First-principles data

Compound & System & Functional & Remark & Lasting energy change (of the relaxed slab and whatever left it, at rest, over the untouched slab and the free projectile) [eV] \\
\hline
Si(111) surface with every top-layer atom capped by a single Cl & one impact of a neutral 25 eV Ar atom, incident along the surface normal, aim point 0.1 Å from the topmost Si, trajectory 0.10 Å from Cl (2.1 Å above the top) and 0.10 Å from a top Si, T = 0 K & PBEsol on r2SCAN geometries & not checked against measurements; one trajectory, not a mean & 5.89 \\